First-principles data

Calculations on the reaction of [Pd(H2O)4]²⁺ with C5H7O2⁻ in water to give [Pd(C5H7O2)(H2O)2]⁺ and 2 H2O (ligand, in any protonation state: acetylacetonate) with ωB97M-V/C-PCM//B3LYP-D4 with no outer waters (remark: the same calculation in ωB97M-V/SMD missed its lab check; a structure keeps a stray imaginary mode) yield a binding constant expressed as log10 K at 25 °C of 35.6.